Simulation summary

compound; symmetry; system; method; surface energy γ [J/m2]
Sc2Fe3Si; P63/mmc, hexagonal; (0001) face; r2SCAN meta-GGA; 2.17
Co2AlB2; Cmmm, orthorhombic; (061) face; r2SCAN meta-GGA; 1.84
Ti3Ga3C; Fd-3m; (111) surface; r2SCAN meta-GGA; 1.38
Hf2TaB6; P6/mmm, hexagonal; (10-12) face; r2SCAN meta-GGA; 3.01
KCo2P2; I4/mmm, tetragonal; (001) face, non-spin-polarized; r2SCAN meta-GGA; 0.44
ZrFe3Si2; C2/m, monoclinic; (001) face; r2SCAN meta-GGA; 2.40
Rb2Cd5As4; Cmcm, orthorhombic; (010) face; r2SCAN+rVV10; 0.59
Ti4MnBi2; I4/mcm; (210) surface; r2SCAN+rVV10; 1.47